DFT results

Zr2Zn3Al (R-3m, #166) by r2SCAN+rVV10 -> net spin moment 0.00 μ_B/atom